Computed values

[r2SCAN] ZnAlON in Pca2_1, #29: static εr = 8.7
[PBEsol+U] Ba4Ru3O10 in Cmce, #64: static εr = 44.9
[r2SCAN] NaTbS2 in R-3m, #166: static εr = 12.9
[r2SCAN] 8H-ZnS: static εr = 8.5 [expt.: ZnS (phase not stated): static permittivity 8.7 (polycrystal, static (0 Hz))]
[r2SCAN+U and HSE06] Sr2FeAl3O8 in P2_1, #4: static εr = 8.9
[r2SCAN] SrZn(CO3)2 in R-3, #148: static εr = 11.4
[r2SCAN] (H3O)LiSO4 in Pna2_1, #33: static εr = 6.1
[r2SCAN+U and HSE06] MgNi4CoO8 in P-1: static εr = 9.6